[r2SCAN] β-osmium tetraphosphide: E_f = -0.47 eV per atom
[r2SCAN+rVV10] TlVCl₂F [Cmcm]: E_f = -1.90 eV per atom
[r2SCAN+rVV10] TiFeAs [P-62m]: crystal density = 7.18 g cm⁻³, E_compound − E_competing phases = 17 meV atom⁻¹, atomisation energy per atom = 5.00 eV per atom, density of states at the Fermi energy = 0.47 per eV per atom
[r2SCAN+U+rVV10] Mn₂MoO₅ [I4₁/amd]: total magnetic moment per atom = 0.00 μB/atom